crystal & symmetry & system & method & remark & result \\
\hline
monoclinic HfO2 & P21/c & N on O's site next to interstitial Cu, in its lowest form at each charge & DD-r2SCAN & not checked against measurements & double donor level (2+/+) above Ev 1.95 eV; ∂(ε(+2/+1) − E_VBM)/∂P 5 meV/GPa; pressure derivative of the (+2/+1) level depth below the conduction-band minimum 3 meV/GPa \\
SiO2(101) (α-cristobalite, 4.9 F/nm² termination + 3.7 adsorbed HF/nm²) & - & removal of one surface atom as H2O(g), 1.63 nm² cell & rev-vdW-DF2//r2SCAN+rVV10 & not checked against measurements; a rebuilt layer, which a real surface needn't reach; an upper bound & lowest removal energy found among the sites, with any ligands supplied by the surface 0.24 eV \\